Simulation summary

AgNS3 (R3m, rhombohedral) was studied in r²SCAN, where its volumetric mass density equals 3.626 g/cm³, its avg. NN distance r_NN equals 1.895 Å and its avg. distance from Ag to its 16 NNs equals 3.432 Å.
SnHf3Se8 (P-3m1, trigonal) was studied in r²SCAN+D3(BJ), where its volumetric mass density equals 6.933 g/cm³, its avg. NN distance r_NN equals 2.677 Å, its lattice parameter a equals 7.569 Å, its c lattice constant equals 6.208 Å, its avg. distance from Sn to its 6 NNs equals 2.713 Å and its avg. distance from Hf to its 6 NNs equals 2.675 Å.
SrFe2SiP (I4mm) was studied in r²SCAN, where its volumetric mass density equals 5.215 g/cm³, its avg. NN distance r_NN equals 2.398 Å, its lattice parameter a equals 3.911 Å, its c lattice constant equals 10.76 Å and its average Sr-site bond length (22 nearest neighbors) equals 3.432 Å.
Al2B3P5 (Imm2) was studied in r²SCAN, where its volumetric mass density equals 2.701 g/cm³, its avg. NN distance r_NN equals 2.048 Å, its lattice parameter a equals 3.430 Å, its lattice parameter b equals 17.75 Å, its c lattice constant equals 4.873 Å and its average Al-site bond length (4 nearest neighbors) equals 2.314 Å.
HgSrC2O6 (R-3, rhombohedral) was studied in HSE, where its volumetric mass density equals 5.035 g/cm³, its avg. NN distance r_NN equals 1.519 Å, its lattice parameter a equals 5.136 Å, its c lattice constant equals 17.68 Å and its average Hg-site bond length (6 nearest neighbors) equals 2.384 Å.
Within r²SCAN, Mg2Pt (C2/c) is found to have a volumetric mass density of 8.051 g/cm³, an avg. NN distance r_NN of 2.751 Å, a lattice parameter a of 8.471 Å, a lattice parameter b of 4.993 Å, a c lattice constant of 5.935 Å and a conventional unit-cell parameter β of 126.8 °.
Within r²SCAN, Li4WTa5 (Cmmm, orthorhombic) is found to have a volumetric mass density of 10.73 g/cm³, an avg. NN distance r_NN of 2.738 Å, a lattice parameter a of 4.672 Å, a lattice parameter b of 15.84 Å, a c lattice constant of 4.669 Å and an avg. distance from Ta to its 8 NNs of 2.826 Å.
Within r²SCAN, InYO3 (Pna21, orthorhombic) is found to have a volumetric mass density of 6.428 g/cm³, an avg. NN distance r_NN of 2.165 Å, a lattice parameter a of 5.803 Å, a lattice parameter b of 5.561 Å, a c lattice constant of 8.061 Å and an average Y-site bond length (6 nearest neighbors) of 2.334 Å.
Within r²SCAN, WCa2Se5 (C2, monoclinic) is found to have a volumetric mass density of 4.552 g/cm³, an avg. NN distance r_NN of 2.530 Å, a lattice parameter a of 12.51 Å, a lattice parameter b of 5.913 Å, a c lattice constant of 8.146 Å and a conventional unit-cell parameter β of 127.1 °.
Within r²SCAN, ScGe (P21/m, monoclinic) is found to have a volumetric mass density of 5.122 g/cm³, an avg. NN distance r_NN of 2.687 Å and an avg. distance from Ge to its 2 NNs of 2.612 Å.
Within r²SCAN, InTlRb2Br4 (P2/m, monoclinic) is found to have a volumetric mass density of 4.279 g/cm³, an avg. NN distance r_NN of 3.380 Å, a lattice parameter a of 8.311 Å, a lattice parameter b of 4.814 Å, a c lattice constant of 8.335 Å and a conventional unit-cell parameter β of 109.5 °.
Within r²SCAN, Ga2MgSiO6 (I4/m, tetragonal) is found to have a volumetric mass density of 5.020 g/cm³, an avg. NN distance r_NN of 1.816 Å, a lattice parameter a of 5.318 Å, a c lattice constant of 6.733 Å and an average Ga-site bond length (12 nearest neighbors) of 2.601 Å.
NbTaCd4N6 (C2, monoclinic) was studied in r²SCAN, where its volumetric mass density equals 7.615 g/cm³, its avg. NN distance r_NN equals 2.044 Å, its lattice parameter a equals 10.98 Å, its lattice parameter b equals 6.362 Å, its c lattice constant equals 5.973 Å and its conventional unit-cell parameter β equals 122.5 °.
Within r²SCAN, NaIrS2 (R3m) is found to have a volumetric mass density of 6.388 g/cm³, an avg. NN distance r_NN of 2.523 Å, a lattice parameter a of 3.634 Å, a c lattice constant of 19.05 Å and an average Na-site bond length (16 nearest neighbors) of 3.361 Å.
CuBiZrS4 (Imma) was studied in r²SCAN, where its volumetric mass density equals 5.231 g/cm³, its avg. NN distance r_NN equals 2.437 Å, its lattice parameter a equals 7.524 Å, its lattice parameter b equals 7.606 Å, its c lattice constant equals 10.92 Å and its average Zr-site bond length (6 nearest neighbors) equals 2.597 Å.
Zr2SSe3 (P-1) was studied in r²SCAN+rVV10, where its volumetric mass density equals 4.857 g/cm³, its avg. NN distance r_NN equals 2.621 Å, its lattice parameter a equals 6.677 Å, its lattice parameter b equals 7.521 Å, its c lattice constant equals 7.522 Å and its average Zr-site bond length (6 nearest neighbors) equals 2.660 Å.
Au5Si (P-62m, hexagonal) was studied in r²SCAN, where its volumetric mass density equals 16.35 g/cm³, its avg. NN distance r_NN equals 2.851 Å, its lattice parameter a equals 5.013 Å, its c lattice constant equals 4.728 Å and its average Au-site bond length (12 nearest neighbors) equals 2.897 Å.
RbSnP (R3m) was studied in r²SCAN, where its volumetric mass density equals 4.132 g/cm³, its avg. NN distance r_NN equals 2.878 Å, its lattice parameter a equals 4.038 Å, its c lattice constant equals 20.07 Å and its average Rb-site bond length (3 nearest neighbors) equals 3.345 Å.
Within rVV10, Ti2SSeTe2 (R3m, rhombohedral) is found to have a volumetric mass density of 5.171 g/cm³, an avg. NN distance r_NN of 2.623 Å, a lattice parameter a of 3.621 Å, a c lattice constant of 39.20 Å and an average Ti-site bond length (6 nearest neighbors) of 2.681 Å.
Within HSE, ThHfI8 (I-4m2, tetragonal) is found to have a volumetric mass density of 6.111 g/cm³, an avg. NN distance r_NN of 2.993 Å, a lattice parameter a of 9.433 Å, a c lattice constant of 8.708 Å and a mean radius of the first coordination shell around the iodine site of 3.233 Å.
Within r²SCAN, VTaCSi (P-3m1, trigonal) is found to have a volumetric mass density of 9.043 g/cm³, an avg. NN distance r_NN of 2.222 Å, a lattice parameter a of 3.088 Å, a c lattice constant of 12.10 Å and an average Ta-site bond length (3 nearest neighbors) of 2.175 Å.
Within HSE, ZnMgSi2Sb2P2 (C2, monoclinic) is found to have a volumetric mass density of 3.904 g/cm³, an avg. NN distance r_NN of 2.411 Å, a lattice parameter a of 8.206 Å, a lattice parameter b of 11.18 Å, a c lattice constant of 5.761 Å and a conventional unit-cell parameter β of 133.4 °.
Within r²SCAN, BiIn4Sb3 (P-43m, cubic) (uniaxial strain ∥ [001]: +2.4%) is found to have a volumetric mass density of 5.906 g/cm³, an avg. NN distance r_NN of 2.862 Å, a shortest bond length from Bi to its first coordination sphere of 2.906 Å, a largest Bi–ligand distance in the first coordination shell of 2.906 Å and an average transverse strain of -0.822 %.
Fe2Mn2YGdSi4 (C222, orthorhombic) was studied in GGA-PBEsol, where its volumetric mass density equals 6.454 g/cm³, its avg. NN distance r_NN equals 2.445 Å, its lattice parameter a equals 5.447 Å, its lattice parameter b equals 10.06 Å, its c lattice constant equals 5.446 Å and its avg. distance from Y to its 16 NNs equals 3.081 Å.